Calculated properties

thortveitite (Sc2Si2O7) (+1% strain along [001], no Poisson relaxation) was studied in DFT-HSE06, where its calculated smallest direct gap equals 6.525 eV.